[r2SCAN] MgAu3Zn2 (Cmmm): L* (CIELAB colour) = 89, CIELAB a* = -1, CIELAB yellow-blue coordinate b* = -5, CIE 1976 a,b chroma = 5
[r2SCAN+rVV10 shifted to the HSE06 gap] C30H24CoN4O14 (P-1): calculated E_onset − E_g = 0.23 eV, threshold energy for direct absorption of 10 per micrometer = 3.26 eV, optical absorption coefficient for vertical transitions at a wavelength of 589 nm = 0.00 per μm, maximum theoretical PV efficiency for a 0.5-micrometer-thick absorber (direct absorption only) = 5.8 %
[r2SCAN] Nb2Se3 (P2_1/m): elastic constant C44 = 52.9 GPa, elastic constant C55 = 51.4 GPa, elastic constant C66 = 35.4 GPa, elastic constant C15 = 15.0 GPa, elastic constant C25 = 8.3 GPa, elastic constant C35 = 18.6 GPa
[r2SCAN] GaZn2SrGe (Imm2): strontium electric field gradient (V_zz) = 2.40 ×10²¹ V/m², strontium electric field gradient (EFG) asymmetry parameter = 0.13, unsigned quadrupole coupling constant (QCC) of Sr = 17.7 MHz, highest nuclear quadrupole resonance frequency of strontium = 2.95 MHz, gallium electric field gradient (V_zz) = -5.23 ×10²¹ V/m², gallium electric field gradient (EFG) asymmetry parameter = 0.62
[r2SCAN] Ca3Ba2Si7 (P-62m): average interband ε₂ between 800 and 2500 nm = 15
[r2SCAN] GaAuSr2 (P2_1/m): absorption cross section per particle volume (C_abs/V) for a small sphere immersed in water, 400 to 700 nm = 35 μm²/μm³, absorption cross section per particle volume (C_abs/V) for a small sphere immersed in water, 700 to 1350 nm = 7.1 μm²/μm³
[r2SCAN] SnPd9Zr2 (P4/mmm): ε_2^inter(0.5 eV) = 8.6, ε_2^inter(0.75 eV) = 31, ε_2^inter(1 eV) = 34, ε_2^inter(1.25 eV) = 28, ε_2^inter(1.5 eV) = 42, ε_2^inter(2 eV) = 34
[r2SCAN+SOC] PtCo2 (I4_1/amd): MCA constant = -5.72 MJ/m³, MCA energy = -0.67 meV per magnetic atom, μ₀M_spin = 1.31 T
[r2SCAN] B2 AlCo (Pm-3m) (remark: With all its spins parallel, the crystal lies 21 meV per spin above this order in r2SCAN, which is far less than in the model. So its spins don't follow the model, and none of these values can be relied on): average spin moment per Co atom including induced moments = 0.38 Bohr magnetons
[r2SCAN] Pb3TeO4I2 (Amm2): bulk modulus B = 44 GPa
[r2SCAN] Ga2PdSrSi (Imm2): calculated energy band gap = 0.00 eV
[r2SCAN] Ga5InCu (P4/mmm): unscreened plasma energy of the conduction electrons = 9.30 eV, minimum Drude plasma frequency over polarization directions = 9.19 eV, ħω of the lowest plasmon = 13.29 eV, localised surface plasmon Q factor (−ε_1/ε_2) for 633 nm light = 1.6, solar absorptance at zero transmittance = 12 %, visible light transmission (VLT) through a 10 nm film = 10 %
[r2SCAN] SnMn3C (Pm-3m): avg. Bader charge (Mn) = 0.72 e, avg. Bader charge (Sn) = -0.48 e, avg. Bader charge (C) = -1.68 e
[r2SCAN+rVV10] C14H10Au2CuN6 (P2_1/c): VB1–VB2 splitting in the spin channel of the VBM = 0.00 eV, magnitude of the VBM offset between spin channels = 0.01 eV
[r2SCAN] Ga2Co4Y3 (C2/m): avg. Bader charge (Y) = 1.56 e, avg. Bader charge (Co) = -0.85 e, avg. Bader charge (Ga) = -0.64 e
[r2SCAN shifted to the HSE06 gap] TiTlKF6 (P312): threshold energy for direct absorption of 1 per micrometer = 5.41 eV, calculated E_onset − E_g = 0.14 eV, threshold energy for direct absorption of 10 per micrometer = 5.60 eV, optical absorption coefficient for vertical transitions at a wavelength of 589 nm = 0.00 per μm, maximum theoretical PV efficiency for a 0.5-micrometer-thick absorber (direct absorption only) = 0.0 %
[r2SCAN shifted to the HSE06 gap] PuNaCs2F6 (Fm-3m): long-wavelength limit of the optical refractive index n_∞ = 1.50, electronic contribution to the dielectric constant = 2.26, real part of the complex refractive index at 589 nm = 1.51, Abbe number = 80, threshold energy for direct absorption of 1 per micrometer = 6.49 eV, calculated E_onset − E_g = 2.40 eV
[r2SCAN] AuPd3B (Pm-3m): real dielectric function ε_1(633 nm) = -8.5, Im(ε) at 633 nm = 28
[r2SCAN+rVV10] C7H4OCl2 (P2_1): ΔE_f = -0.16 eV per atom
[r2SCAN] Pd2UP2 (P-3m1): N(E_F) with SOC = 0.67 per eV per atom
[r2SCAN] Ni2NbMg (Fm-3m): average QTAIM atomic volume of Mg = 5.1 Å³, average QTAIM atomic volume of Nb = 15.4 Å³, average QTAIM atomic volume of Ni = 17.5 Å³
[r2SCAN+rVV10 shifted to the HSE06 gap] MgLa2N2I2 (I4/mmm): calculated E_onset − E_g = 0.92 eV, threshold energy for direct absorption of 10 per micrometer = 3.32 eV, optical absorption coefficient for vertical transitions at a wavelength of 589 nm = 0.73 per μm, maximum theoretical PV efficiency for a 0.5-micrometer-thick absorber (direct absorption only) = 10.3 %
[r2SCAN] Pb2CO3Cl2 (P4/mbm): elastic shear modulus = 17.8 GPa, Young's modulus E = 47.2 GPa, Poisson ratio = 0.33, volumetric mass density = 6.09 g/cm3, bulk modulus = 46.2 GPa, Ranganathan–Ostoja-Starzewski anisotropy index = 1.0 [lab value: density 6.133 g/cm³ (phosgenite)]
[r2SCAN] ZnIr2Rh (C2/m): minimum Ir–Zn interatomic distance = 2.68 Å, minimum Rh–Ir interatomic distance = 2.68 Å